Crystal, Case, Theory, Remark, Result
"H-doped In₂O₃ (Ia-3, 9.5×10²⁰ cm⁻³, 2.08% of O sites substituted)", "periodic array of neutral dopants, at the undoped r2SCAN lattice, site symmetry 1", r²SCAN, not checked against measurements, ⟨dNN⟩ around H 2.294 Å; shortest nearest-neighbour bond length at the hydrogen atom 2.041 Å; d_max(H–NN) 2.498 Å; off-centre displacement of hydrogen 0.20 Å; average nearest-neighbor distance of the replaced atom in the undoped crystal 2.188 Å
β-Ga2O3 (C2/m) with H on 5.56% of the O sites (3.2×10²¹ cm⁻³), "periodic array of neutral dopants, site beside 3 Ga (1 of them tetrahedral), at the undoped r2SCAN lattice, site symmetry m", r²SCAN, "not checked against measurements; another form is close in energy, and other methods may prefer it", ⟨dNN⟩ around H 1.973 Å; shortest nearest-neighbour bond length at the hydrogen atom 1.682 Å; d_max(H–NN) 2.119 Å; off-centre displacement of hydrogen 0.12 Å; average nearest-neighbor distance of the replaced atom in the undoped crystal 1.909 Å; average linear lattice strain if the cell were allowed to relax 0.454 %